Computed values

When Cu impurity in hexagonal ZrB$_2$ (zirconium diboride) (P6/mmm, No. 191) (rich limits set by the pure elements or spontaneous vacancies, ignoring other compounds) is calculated with RPBE on r2SCAN geometries (remark: the same calculation in r2SCAN missed its lab check; may not be converged with the cell's size; this route is in doubt), the equilibrium E$_a$ for Zr-vacancy-assisted diffusion from the ground-state site, Zr-rich is 12.84 eV and the activation energy for Zr-vacancy-mediated diffusion at equilibrium under B-rich conditions, referenced to the most stable site is 6.17 eV.

We ran RPBE on r2SCAN geometries on Ni impurity in cubic ZrN (zirconium mononitride) (Fm$\bar{3}$m, No. 225) (rich limits set by the pure elements or spontaneous vacancies, ignoring other compounds) (remark: the same calculation in r2SCAN missed its lab check) and found that its equilibrium E$_a$ for Zr-vacancy-assisted diffusion from the ground-state site, Zr-rich is 5.95 eV, its activation energy for N-vacancy-mediated diffusion at equilibrium under Zr-rich conditions, referenced to the most stable site is 2.75 eV, its activation energy for Zr-vacancy-mediated diffusion at equilibrium under N-rich conditions, referenced to the most stable site is 2.41 eV and its equilibrium E$_a$ for N-vacancy-assisted diffusion from the ground-state site, N-rich is 7.09 eV.